{"formula": "WNbMo3", "sg": "R3m", "xc": "MACE-MPA-0 (machine-learned potential)", "elastic stiffness coefficient c44 [GPa]": 150.3, "Poisson's ratio (Hill)": 0.333, "polycrystalline longitudinal sound velocity [km/s]": 6.407, "aggregate shear-wave velocity VS [km/s]": 3.204, "elastic Debye temperature θD [K]": 422.6}
{"formula": "InGa3AlN5", "sg": "R3m", "xc": "r²SCAN+D3(BJ)+SOC", "volume per atom [Å³ per atom]": 11.9}
{"formula": "hexagonal MoPd₃", "sg": "P6₃/mmc, No. 194", "xc": "r2SCAN meta-GGA", "remark": "doubtful", "theoretical density [g/cc]": 11.59}
{"formula": "YTlSSe", "sg": "P-6m2", "case": "-3.6% uniaxial strain along [0001]", "xc": "DFT (PBEsol)", "softest optical mode frequency at q = 0 (negative if unstable) [cm⁻¹]": 39.56, "mean clamped-ion dielectric constant": 8.243, "mean long-wavelength refractive index": 2.871, "birefringence Δn (ne − no)": 0.102}